DFT results

Compound; Symmetry; Method; Remark; Energy of mixing from Ga2PN and Al2PN in the P4/mmm structure [meV/atom]
AlGaPN; I-4m2; r2SCAN+rVV10; doubtful: the cell and its end members may not have kept one structure; 14.2